DFT results

Within DFT (LDA), Ti₂TaVN₂ in P4mm, #99 (-1.5% biaxial strain in the (100) plane) is found to have a D(E) averaged from about 0.2 eV below to about 0.2 eV above E_F of 0.443 states/eV per atom, a strain energy of 7.735 meV/atom and a mean biaxial stress (tension positive) of -6.844 GPa.
Within DFT-r2SCAN, CoCu₇ in P6̄m2, #187 is found to have a net spin moment of 0.3 μB/atom.
Within DFT-HSE06, YVO4 in I41/amd (-2% biaxial strain in the (100) plane) (remark: doubtful: two programs disagree under PBEsol) is found to have a strain energy of 12.25 meV/atom.
Sn₂PtTe₆ in P3̄m1, #164 (-3.6% biaxial strain in the (10-10) plane, other dimensions held) was studied in r2SCAN+rVV10, where its mean nearest-neighbour (NN) spacing equals 2.843 Å, its d_min(Te–first shell) equals 2.684 Å and its longest Te bond length in the first coordination shell equals 3.453 Å.
Within SevenNet-0 (machine-learned potential), lanthanum lutetium oxide (LaLuO₃) in P3m1, #156 (remark: without LO-TO splitting) is found to have a top zone-centre optical mode of 515 1/cm.
nickel orthosilicate (Ni₂SiO₄) in Fd3̄m, #227 was studied in MVS, where its net spin moment equals 0.6 μB/atom.
Sc3SiS2 in Immm (+0.5% biaxial strain in the (001) plane) was studied in DFT (LDA), where its D(E) averaged from about 0.2 eV below to about 0.2 eV above E_F equals 0.321 states/eV per atom.
Within PET-OMat-S (machine-learned potential), SrMgLi₂Ga₂ in P3̄m1, #164 is found to have a lowest optical phonon frequency at Γ (imaginary shown as negative) of 84.22 1/cm.